Relaxed structures from a DFT study of the etch step (*O)2SiF2 + HF(g) + NH3(g) → (*O)SiF3 + *OH + NH3(g) (HF breaking the Si-O back bond, with NH3 as the proton's relay; once the site has reacted with 1 HF) on amorphous SiO2 with 4.1 OH per nm²

They can include metastable forms and reference structures, such as a clean host or a free molecule. Learned potentials proposed many of the starting structures, and made any amorphous part.

A slab (F3H16NO59Si29), relaxed in r2SCAN+rVV10 with the first 34 atoms held:
108
Lattice="12.0481 0 0 -0.1842 12.0409 0 0 0 25" pbc="T T F"
H 6.495 8.504 6
H 1.397 2.37 6.221
H 5.891 4.253 6.189
H 11.44 11.547 6.235
O 0.269 11.591 6.618
O 0.771 2.226 6.933
O 8.161 3.645 7.092
H 10.633 4.226 7.212
Si 6.606 3.958 7.436
Si 6.571 8.685 7.449
Si 0.771 0.764 7.654
O 7.192 10.182 7.744
H 2.94 4.14 7.884
Si 9.444 3.98 8.027
O 5.941 2.668 8.148
O 7.549 7.546 8.092
O 5.076 8.57 8.086
O 2.237 0.405 8.21
O 6.488 5.182 8.481
O 9.145 0.083 8.704
O 11.695 0.874 8.784
O 9.067 5.368 8.81
O 3.884 10.753 8.875
O 9.703 2.679 8.951
Si 7.654 6.183 8.968
Si 7.948 10.878 9.001
Si 3.326 0.06 9.347
Si 10.2 1.178 9.301
Si 4.285 9.267 9.312
O 8.806 9.659 9.647
O 2.968 8.441 9.835
O 6.863 11.426 10.101
O 5.329 9.28 10.562
O 2.308 11.819 10.685
Si 2.976 4.28 9.338
O 2.906 5.87 9.512
O 4.464 1.169 9.658
Si 5.346 2.526 9.657
O 4.366 3.759 9.975
O 1.792 3.533 10.157
O 7.374 6.447 10.541
Si 2.91 7.031 10.602
O 6.515 2.645 10.778
O 10.283 1.034 10.901
Si 9.184 9.507 11.215
O 1.544 6.963 11.436
O 11.69 3.154 11.495
O 4.26 6.985 11.507
O 10.641 10.099 11.473
Si 1.243 3.26 11.662
O 9.088 7.978 11.722
Si 7.061 11.487 11.711
O 9.016 3.147 11.774
Si 10.404 2.292 11.923
Si 5.041 8.363 11.904
Si 7.563 2.448 11.994
Si 7.749 7.071 11.984
Si 1.992 0.255 12.144
O 7.883 0.868 12.055
O 8.121 10.338 12.114
O 1.939 1.892 12.24
H 10.807 6.72 12.217
O 11.34 5.936 12.406
O 0.315 11.773 12.402
O 6.486 7.964 12.508
O 1.508 4.573 12.614
Si 0.894 6.089 12.629
O 5.809 11.305 12.724
Si 11.339 10.623 12.832
O 4.017 9.149 12.87
O 8.154 6.013 13.106
O 2.73 11.516 13.227
O 10.686 1.788 13.417
O -0.008 9.283 13.404
O 7.02 2.826 13.472
H 10.503 4.638 13.75
Si 3.314 10.165 13.92
O 10.291 11.258 13.898
O 1.206 6.947 13.974
H 7.801 10.27 14.373
Si 5.827 11.347 14.376
Si 10.184 0.714 14.518
O 9.875 4.538 14.478
Si 0.861 8.452 14.485
Si 8.858 5.795 14.568
O 8.6 0.968 14.721
O 2.199 9.325 14.746
Si 7.282 1.916 14.812
O 6.07 0.828 14.908
O 9.699 7.182 14.899
O 4.466 10.679 14.926
O 7.062 10.458 14.964
O 7.788 5.578 15.735
O -0.056 8.289 15.811
O 10.94 0.828 15.926
H 7.532 4.656 15.933
O 7.357 2.885 16.092
Si 10.464 7.886 16.119
F 9.688 9.223 16.475
H 10.431 1.316 16.611
H 7.779 11.132 16.661
H 8.008 2.542 16.776
F 10.437 7.006 17.415
H 8.665 0.501 17.581
F 9.053 1.714 17.574
N 8.17 11.416 17.567
H 8.986 10.832 17.724
H 7.487 11.221 18.291

A slab (F2H12O59Si29), relaxed in r2SCAN+rVV10 with the first 34 atoms held:
102
Lattice="12.0481 0 0 -0.1842 12.0409 0 0 0 25" pbc="T T F"
H 6.495 8.504 6
H 1.397 2.37 6.221
H 5.891 4.253 6.189
H 11.44 11.547 6.235
O 0.269 11.591 6.618
O 0.771 2.226 6.933
O 8.161 3.645 7.092
H 10.633 4.226 7.212
Si 6.606 3.958 7.436
Si 6.571 8.685 7.449
Si 0.771 0.764 7.654
O 7.192 10.182 7.744
H 2.94 4.14 7.884
Si 9.444 3.98 8.027
O 5.941 2.668 8.148
O 7.549 7.546 8.092
O 5.076 8.57 8.086
O 2.237 0.405 8.21
O 6.488 5.182 8.481
O 9.145 0.083 8.704
O 11.695 0.874 8.784
O 9.067 5.368 8.81
O 3.884 10.753 8.875
O 9.703 2.679 8.951
Si 7.654 6.183 8.968
Si 7.948 10.878 9.001
Si 3.326 0.06 9.347
Si 10.2 1.178 9.301
Si 4.285 9.267 9.312
O 8.806 9.659 9.647
O 2.968 8.441 9.835
O 6.863 11.426 10.101
O 5.329 9.28 10.562
O 2.308 11.819 10.685
Si 2.988 4.286 9.336
O 2.914 5.875 9.506
O 4.459 1.172 9.655
Si 5.346 2.523 9.658
O 4.377 3.765 9.975
O 1.806 3.541 10.159
O 7.375 6.442 10.541
Si 2.908 7.031 10.601
O 6.503 2.615 10.796
O 10.28 1.037 10.902
Si 9.187 9.502 11.212
O 1.536 6.954 11.427
O 11.691 3.167 11.458
O 4.256 6.983 11.509
O 10.644 10.1 11.472
O 9.002 3.158 11.728
Si 1.243 3.268 11.656
O 9.094 7.971 11.712
Si 7.062 11.471 11.717
Si 10.397 2.322 11.887
Si 5.039 8.363 11.903
Si 7.571 2.433 11.994
Si 7.75 7.072 11.981
Si 1.987 0.256 12.144
O 7.889 0.852 12.101
O 8.128 10.331 12.102
O 1.929 1.897 12.24
H 10.785 6.713 12.214
O 11.324 5.933 12.404
O 0.305 11.788 12.408
O 6.482 7.955 12.503
O 1.49 4.575 12.622
Si 0.877 6.096 12.626
O 5.808 11.283 12.721
Si 11.319 10.643 12.834
O 4.002 9.145 12.858
O 8.161 6.012 13.103
O 2.722 11.519 13.228
O 10.653 1.861 13.399
O -0.044 9.315 13.442
O 7.083 2.83 13.491
H 10.474 4.62 13.8
Si 3.313 10.164 13.916
O 10.246 11.31 13.865
O 1.183 6.966 13.964
Si 5.865 11.275 14.382
Si 10.225 0.763 14.5
O 9.85 4.56 14.535
Si 0.844 8.467 14.498
Si 8.853 5.842 14.576
O 2.19 9.33 14.739
H 7.959 10.44 14.722
Si 7.285 1.898 14.816
O 6.13 0.774 14.882
O 8.685 1.075 14.891
O 9.7 7.216 14.884
O 4.472 10.661 14.917
O 7.034 10.336 14.957
O 7.77 5.654 15.742
O 11.189 0.825 15.792
O -0.064 8.292 15.826
H 7.441 4.755 15.898
O 7.137 2.944 16.055
Si 10.406 8.039 16.07
F 9.691 9.437 16.187
H 11.22 1.641 16.294
H 7.037 2.582 16.938
F 10.251 7.304 17.446

A slab (F3H16NO59Si29), relaxed in r2SCAN+rVV10 with the first 34 atoms held:
108
Lattice="12.0481 0 0 -0.1842 12.0409 0 0 0 25" pbc="T T F"
H 6.495 8.504 6
H 1.397 2.37 6.221
H 5.891 4.253 6.189
H 11.44 11.547 6.235
O 0.269 11.591 6.618
O 0.771 2.226 6.933
O 8.161 3.645 7.092
H 10.633 4.226 7.212
Si 6.606 3.958 7.436
Si 6.571 8.685 7.449
Si 0.771 0.764 7.654
O 7.192 10.182 7.744
H 2.94 4.14 7.884
Si 9.444 3.98 8.027
O 5.941 2.668 8.148
O 7.549 7.546 8.092
O 5.076 8.57 8.086
O 2.237 0.405 8.21
O 6.488 5.182 8.481
O 9.145 0.083 8.704
O 11.695 0.874 8.784
O 9.067 5.368 8.81
O 3.884 10.753 8.875
O 9.703 2.679 8.951
Si 7.654 6.183 8.968
Si 7.948 10.878 9.001
Si 3.326 0.06 9.347
Si 10.2 1.178 9.301
Si 4.285 9.267 9.312
O 8.806 9.659 9.647
O 2.968 8.441 9.835
O 6.863 11.426 10.101
O 5.329 9.28 10.562
O 2.308 11.819 10.685
Si 3.004 4.295 9.334
O 2.967 5.885 9.492
O 4.46 1.17 9.655
Si 5.351 2.516 9.654
O 4.38 3.754 9.988
O 1.81 3.577 10.162
O 7.371 6.444 10.537
Si 2.912 7.032 10.598
O 6.517 2.612 10.778
O 10.296 1.05 10.903
Si 9.19 9.509 11.213
O 1.516 6.912 11.381
O 11.698 3.185 11.451
O 4.238 6.994 11.537
O 10.642 10.116 11.479
O 9.01 3.166 11.734
Si 1.246 3.277 11.65
O 9.102 7.973 11.707
Si 7.065 11.477 11.719
Si 10.407 2.335 11.889
Si 5.038 8.374 11.918
Si 7.581 2.428 11.981
Si 7.75 7.086 11.97
Si 1.993 0.264 12.144
O 7.915 0.854 12.08
O 8.125 10.33 12.101
O 1.945 1.912 12.231
H 10.769 6.675 12.257
O 0.308 11.806 12.409
O 11.325 5.91 12.459
O 6.493 7.974 12.49
O 1.512 4.574 12.644
Si 0.878 6.101 12.623
O 5.812 11.317 12.726
Si 11.311 10.672 12.841
O 4.003 9.177 12.855
O 8.162 6.009 13.078
O 2.729 11.545 13.235
O 10.679 1.896 13.406
O 7.031 2.841 13.446
O -0.056 9.343 13.461
H 4.969 3.768 13.609
H 3.41 4.252 13.866
O 1.223 6.997 13.929
Si 3.325 10.188 13.925
O 10.239 11.36 13.856
H 10.435 4.495 14.05
N 4.34 4.21 14.273
Si 5.868 11.329 14.393
Si 10.201 0.808 14.506
Si 0.855 8.486 14.492
H 4.84 5.451 14.597
Si 8.78 5.834 14.577
O 9.693 4.496 14.664
O 2.19 9.36 14.74
Si 7.258 1.973 14.841
F 5.289 6.389 14.845
H 7.972 10.539 14.771
O 6.111 0.83 14.874
O 8.661 1.141 14.854
O 9.703 7.153 14.899
O 4.481 10.693 14.92
O 7.043 10.393 14.962
H 4.307 3.611 15.091
H 6.705 5.996 15.42
O 7.597 5.617 15.649
O 11.134 0.86 15.818
O -0.055 8.253 15.81
H 7.308 3.893 16.017
O 7.054 2.95 16.088
Si 10.415 8.012 16.059
F 9.702 9.413 16.132
H 10.93 1.502 16.5
F 10.25 7.307 17.448
